DFT results

monoclinic Rb<sub>2</sub>NaCe<sub>3</sub>S<sub>6</sub> in C2/m, #12 by HSE03 -> net magnetization 0.25 μB/atom
rhombohedral VN<sub>2</sub>S<sub>6</sub> in R3, #146 by rVV10 (remark: without LO-TO splitting) -> highest Γ-point phonon frequency 705 cm^-1
cubic TiNiCuZn in F-43m, #216 by DFT-r2SCAN -> electronic density of states near the Fermi level (within about 0.2 eV) 0.759 states/eV per atom, average v<sub>F</sub> 3.123 10⁵ m/s, intraband plasma frequency ω<sub>p</sub> (isotropic average) 4.102 eV, (ρλ)_avg over directions 10.07 10⁻¹⁶ Ω m²
Si2GeSn in Fmm2, at 2 GPa by ωB97X -> calculated bandgap 4.36 eV